Calculated properties

According to r²SCAN+rVV10, a TaO₂(100) (P4₂/mnm)/Sr₃GaN₃(0001) (P6₃/m) junction (remark: this method failed a lab check: work of separation) has an ideal work of separation (W_sep) of 1.70 J m-2.
According to a dielectric-dependent hybrid+SOC, the junction between BiScO₃ and KNbO₃ on a (001) SrZr₀.₂₅Sn₀.₇₅O₃ substrate has a valence-band offset (BiScO₃ minus KNbO₃) of 0.348 eV, a computed energy gap of BiScO₃ of 3.458 eV and a computed energy gap of KNbO₃ of 2.772 eV.
At the r2SCAN meta-GGA level, TaIr3 on ZnS(001) shows a γ_int of 2.01 J m-2.
According to r²SCAN+rVV10 with HSE06 band edges, the ThN(100) (Fm-3m)/Mg₄Nb₂O₉(0001) (P-3c1) interface (remark: this method failed a lab check: a barrier's change between two metals on one substrate) has a Schottky barrier Φn of 1.04 eV and a Schottky barrier Φp of 4.21 eV.
According to HSE06+SOC, Mg0.25Zn0.75O/ZnO on ZnO(10−10) has a conduction-band offset (ZnO minus Mg₀.₂₅Zn₀.₇₅O) of -0.316 eV, a computed energy gap of Mg₀.₂₅Zn₀.₇₅O of 3.019 eV and a computed energy gap of ZnO of 2.471 eV.
At the r2SCAN meta-GGA level, the GaN/amorphous InLaO₃ interface (remark: a learned potential made the glass) shows a density ρ of the insulating film of 6.370 g/cc and an insulator ε∞ of 4.202.
At the r²SCAN+rVV10 level, a CoB(001) (Pnma)/LuVO₄(110) (I4₁/amd) junction (remark: this method failed a lab check: work of separation) shows an ideal work of separation (W_sep) of 1.51 J m-2.
According to r²SCAN+rVV10, Fm-3m Pd(111) on Pm-3m RuAl(111) has an ideal work of separation (W_sep) of 4.51 J m-2, a minimum atom–atom distance between film and substrate of 2.32 Å and a work function of Pd minus that of RuAl of 0.67 eV.